Calculated properties

Compound; Space group; Case; Method; Remark; Result
CaSr; P4/mmm, tetragonal; (110) surface plane, film thickness 11.5 Å; PET-OMat-S (machine-learned potential); -; surface energy 0.3 J/m2
AlGaIn2P4; Cm, monoclinic; (010) surface plane, film thickness 10.0 Å; r2SCAN; -; ionization potential 5.6 eV
AsSbI6; R3, rhombohedral; ultrathin sheet, 2 monolayers; PBE+D3(BJ); -; cleavage energy 0.2 J/m2
Ti2FeS2Se2; C2/m, monoclinic; (001) surface plane, film thickness 10.5 Å; PBEsol; doubtful; work function 4.8 eV
In4Au; I4/mmm, tetragonal; neutral Au monovacancy (VAu), 25 atoms/cell; r2SCAN; -; density of states within about 0.4 eV of the Fermi level 0.393 states/eV per atom
AgInTe2; P-421m, tetragonal; (100) surface plane, film thickness 7.3 Å; PBEsol; doubtful: it includes the strain energy of another functional's geometry; surface energy 0.2 J/m2
BiNb6Sb; Pm-3, cubic; substitutional Cd on the Sb site (CdSb), on 1 of 4 sublattice sites; MACE-MPA-0 (machine-learned potential); -; substitution energy 1.9 eV
Y5Gd; Amm2, orthorhombic; -; r2SCAN; -; "density of states within about 0.4 eV of the Fermi level 0.956 states/eV per atom; spin polarisation near the Fermi level 1.64 %; largest spin moment on one atom 7.722 μB"